First-principles data

Task: estimate the r2SCAN result for a neutral Co vacancy (site 2 of 5) in NbCo3 (P3m1) (36-atom cell, Co-rich) (remark: not the ground state; doubtful).
Answer: ΔEf 1.88 eV

Task: estimate the r2SCAN result for Ba2HgPSb (P2_1/m).
Answer: heat of formation -1.03 eV/atom